Calculated properties

Task: estimate the PET-MAD-S 1.6 (machine-learned potential) result for Ca2Ir2Al7Cd (P2/m).
Answer: lowest optical phonon at the zone centre (negative if imaginary) 60.04 cm⁻¹

Task: estimate the HSE06 result for Au2InGaS4 (P2221).
Answer: computed smallest direct gap 0.600 eV

Task: estimate the optB88-vdW result for TiSi3O8 (P2/m).
Answer: hole mass (harmonic mean over directions) 1.631 m_e

Task: estimate the HSE06 result for Sn2SbTeSe3 (C2).
Answer: computed band gap 0.00 eV

Task: estimate the rev-vdW-DF2 result for TiPtS2Te2 (P2/m).
Answer: volume 22.9 Å³ per atom

Task: estimate the r2SCAN+rVV10 result for In8As7Sb (I-42m) (remark: doubtful: it includes the strain energy of another functional's geometry).
Answer: formation energy -0.33 eV per atom

Task: estimate the TASK result for Ba2Si3O8 (P21).
Answer: electron effective mass 0.51 electron masses

Q: What does LAK give for Li2SnGeS4 (Cm) ((100) in-plane biaxial strain of -1.5%) (remark: doubtful)?
A: The hole mass (harmonic mean over directions) is 0.696 m_e.

Task: estimate the BLYP result for CsOsBr6 (R-3m) (at p = 1 GPa).
Answer: largest spin moment on one atom 1.840 μB

Task: estimate the PBEsol result for HgVF6 (R-3).
Answer: volume 14.1 Å³ per atom

Q: What does LDA give for MnN (I4/mmm) (remark: doubtful: it includes the strain energy of another functional's geometry)?
A: The formation energy is -0.37 eV per atom.

Q: What does PBEsol0 give for Zr2HfS2Se4 (P3m1)?
A: The onset of strong absorption (10 per μm) is 2.658 eV, the reflectance at 589 nm is 28.81 %, the refractive index at 589 nm is 3.317, the extinction coefficient at 589 nm is 0.000, the refractive index at 193 nm is 2.603 and the extinction coefficient at 193 nm is 1.749.

Task: estimate the PET-OMat-S (machine-learned potential) result for Ag5Al2 (P-1).
Answer: bulk modulus 93 GPa

Task: estimate the PBEsol result for Li2BaSiO4 (I-42m) (+1% biaxial strain in the (100) plane) (remark: doubtful).
Answer: hole mass (harmonic mean over directions) 1.204 m_e

Task: estimate the HSE06 result for Sm4SbSe3 (I4/mmm) ((001) in-plane biaxial strain of -1%).
Answer: computed band gap 0.00 eV

Task: estimate the LDA result for RuCuAl4 (P4/mmm) (+0.75% biaxial strain in the (001) plane).
Answer: density of states within about 0.2 eV of the Fermi level 0.444 states/eV per atom, energy relative to the unstrained cell 0.701 meV/atom and mean in-plane stress, positive in tension 1.208 GPa

Q: What does HSE06 give for KScC2O6 (R-3) (on the lattice of KTlC2O6)?
A: The onset of strong absorption (10 per μm) is 6.581 eV, the reflectance at 589 nm is 5.437 %, the refractive index at 589 nm is 1.608, the extinction coefficient at 589 nm is 0.000, the refractive index at 193 nm is 2.006 and the extinction coefficient at 193 nm is 0.065.

Q: What does PET-OMAD-S (machine-learned potential) give for Pb5CdSeTe5 (P3m1) ((0001) in-plane biaxial strain of -2.4%, no out-of-plane cell relaxation)?
A: The energy relative to the unstrained cell is 10.93 meV/atom and the mean in-plane stress, positive in tension is -2.481 GPa.

Task: estimate the rev-vdW-DF2 result for Hf3Br2Cl4 (P3m1).
Answer: volume 22.1 Å³ per atom

Task: estimate the PET-OMat-S (machine-learned potential) result for ZnCdTe2 (R3m).
Answer: volume 32.9 Å³ per atom

Q: What does HSE12 give for Pd2AuAgSn4 (P-3m1) (ε_[0001] = +0.5%, uniaxial)?
A: The density of states within about 0.2 eV of the Fermi level is 0.275 states/eV per atom, the energy relative to the unstrained cell is 0.185 meV/atom and the uniaxial stress, positive in tension is 0.606 GPa.

Q: What does HSE06 give for SrCoAl2 (P21/m)?
A: The volume is 20.6 Å³ per atom.

Q: What does HISS give for ZrMn6Ge6 (P6/mmm) (120-degree spin ordering)?
A: The computed band gap is 0.00 eV.

Task: estimate the PBEsol result for NaCaIrH6 (P42/mmc).
Answer: static dielectric constant 8.7

Task: estimate the r2SCAN result for Y3PbC (Pm-3m) ((110) in-plane biaxial strain of -1.6%).
Answer: density 6.991 g/cm³, mean distance to the nearest neighbour 2.627 Å, shortest distance from Y to its first shell of neighbours 2.415 Å, longest distance from Y to its first shell of neighbours 2.445 Å and strain normal to the (110) plane 0.829 %

Task: estimate the r2SCAN result for V2OF5 (C2) (-3.6% biaxial strain in the (001) plane).
Answer: volume 11.7 Å³ per atom

Q: What does HSE06 give for In3Ag2Co2Sb3 (P3m1) (ε_[1-100] = -3.6%, uniaxial)?
A: The volume is 21.1 Å³ per atom.

Q: What does PBEsol give for Sr2Ge3S8 (C2/m) (remark: doubtful)?
A: The hole mass (harmonic mean over directions) is 0.957 m_e.

Q: What does DD-r2SCANH give for C6Cl2N2S4 (P21/c) (at p = 4 GPa)?
A: The computed band gap is 1.09 eV.

Q: What does PET-OMat-S (machine-learned potential) give for UPt2Ge2 (P4/nmm)?
A: The formation energy is -0.54 eV per atom.

Q: What does PBEsol give for Sr2CrNbO6 (Fm-3m) (spins alternating (001) planes)?
A: The magnetic moment is 0.00 μB per atom.

Q: What does rVV10 give for TlCrO2Cl2 (Pmm2) (spins alternating (001) planes)?
A: The magnetic moment is 0.00 μB per atom.